formula & space group & system & theory & remark & result \\
\hline
In3Te & P4/mmm & (110) surface, film thickness 13.9 Å & r2SCAN+SOC & - & density of states within about 0.2 eV of the Fermi level 0.352 states/eV per atom \\
MnAu2Zn & Fm-3m & (110) surface, film thickness 6.6 Å & WC & - & density of states within about 0.2 eV of the Fermi level 0.430 states/eV per atom; spin polarisation near the Fermi level -21.67 %; largest spin moment on one atom 4.127 μB \\
NbV2C & Cmcm & (010) surface, film thickness 4.4 Å & r2SCAN & - & density of states within about 0.2 eV of the Fermi level 1.204 states/eV per atom \\
C14 Laves phase ScTc2 & P63/mmc & (10-10) surface, 4.5 Å film & HSE06 & - & density of states within about 0.2 eV of the Fermi level 0.827 states/eV per atom \\
Sc2NiAl4Si2 & I4/mmm & (101) surface, film thickness 7.8 Å & HSE06 & - & density of states within about 0.2 eV of the Fermi level 0.361 states/eV per atom \\
Pt8Pd & I4/mmm & (110) surface, 5.9 Å film & BEEF-vdW & - & density of states within about 0.2 eV of the Fermi level 1.912 states/eV per atom \\
Sc5IrNi4 & P4/mmm & (101) surface, 9.2 Å film & vdW-DF3-opt2 & - & density of states within about 0.2 eV of the Fermi level 0.709 states/eV per atom \\
BaAg2In2 & P4/nmm & (100) surface, film thickness 9.5 Å & PBEsol & - & density of states within about 0.2 eV of the Fermi level 0.747 states/eV per atom \\
In2VO5 & Cmcm & (001) surface, film thickness 10.3 Å & PBEsol & - & density of states within about 0.2 eV of the Fermi level 0.115 states/eV per atom; spin polarisation near the Fermi level 78.41 %; largest spin moment on one atom 0.701 μB \\
Fe2CoNi3 & P-3m1 & (11-20) surface, 3.7 Å film & PBEsol+SOC & - & density of states within about 0.2 eV of the Fermi level 1.266 states/eV per atom; largest spin moment on one atom 2.890 μB; largest orbital moment on one atom, in size 0.109 μB \\
Cu2I3 & Cc & (010) surface, 18.4 Å film & PBEsol & - & density of states within about 0.2 eV of the Fermi level 0.858 states/eV per atom \\
VNbO4 & Cmm2 & (010) surface, 10.0 Å film & HSE06 & - & density of states within about 0.2 eV of the Fermi level 0.167 states/eV per atom; spin polarisation near the Fermi level 80.48 %; largest spin moment on one atom 1.595 μB \\
CrIr & P-6m2 & (11-20) surface, film thickness 4.0 Å & LDA & doubtful: the result may owe much to the strain of another method's geometry & density of states within about 0.2 eV of the Fermi level 1.593 states/eV per atom; spin polarisation near the Fermi level 12.91 %; largest spin moment on one atom 3.403 μB \\
Zr2Co2Au & P4/mbm & - & EV93 & - & density of states within about 0.2 eV of the Fermi level 0.969 states/eV per atom \\
NbPt2 & Immm & (110) surface, film thickness 6.8 Å & r2SCAN & - & density of states within about 0.2 eV of the Fermi level 0.570 states/eV per atom \\
Sc4C2F3 & P-3m1 & sheet, 2L & r2SCAN+D3(BJ) & - & density of states within about 0.2 eV of the Fermi level 0.300 states/eV per atom \\